Simulation summary

## conversion of SiH(NH2)3 and H2O2 to Si(OH)(NH2)3 and H2O in an aqueous medium, 1 molar in pure water, molecules treated as undissociated, explicit solvent omitted
ωB97M-V/SMD//B3LYP-D4 results
remark: checked against only a few measurements
change in Gibbs energy on reaction at 25 °C: -446.6 kJ mol⁻¹
ΔE_elec of reaction: -465.5 kJ mol⁻¹

## reaction [Ga(C2H8N2)(H2O)4]³⁺ + C2H8N2 ⇌ [Ga(C2H8N2)2(H2O)2]³⁺ + 2 H2O in aqueous solution, ligand, in any protonation state: ethylenediamine
PBE0-D3(BJ)/SMD//B3LYP-D4 with 12 explicit outer waters results
remark: the same calculation in ωB97M-V/SMD missed its lab check; the method's mean absolute error on like measurements is 2.2 log units; a structure keeps a stray imaginary mode
log10 of the stability constant at 25 °C: 11.1